Simulation summary

At the DFT (r2SCAN) level, orthorhombic Pb2Ga2Ba3 (Immm) shows a 6s-projected electron count per Pb site in the occupied bands of 1.6, an EF-referenced center of mass of the occupied Pb 6s partial DOS of -8.57 eV, a 6p-projected electron count per Pb site in the occupied bands of 3.6 and an EF-referenced center of mass of the occupied Pb 6p partial DOS of -1.66 eV.
At the DFT (r2SCAN) level, monoclinic BiCoAs (P21/c) shows a plasma frequency ωp of 1.42 eV, an RMS Fermi velocity of 3.79 ×10⁵ m/s, a ρλ of 96.8 ×10⁻¹⁶ Ω m², a smallest principal plasma frequency of 0.81 eV, a maximum plasma energy ħω_p of 1.72 eV and an electrical resistivity times electron mean free path (ρ·λ) for transport along the best axis of 74.0 ×10⁻¹⁶ Ω m².